{"formula": "Co2PtNi3Al6", "sg": "P2/m, monoclinic", "case": "(100) facet, 18.3 Å film", "xc": "AM05", "remark": "doubtful", "electron work function [eV]": 4.6}
{"formula": "SrPd4Si4", "sg": "I4/m, tetragonal", "case": "(100) facet, 8.3 Å film", "xc": "PBEsol", "electron work function [eV]": 4.2}